DFT results

According to DFT (r2SCAN), Au2FeLa5 (Pbam) has a volume of 28.6 Å³/atom.
According to DFT (r2SCAN), Hf4CuIn (P4/mmm) has a volume of 20.3 Å³/atom.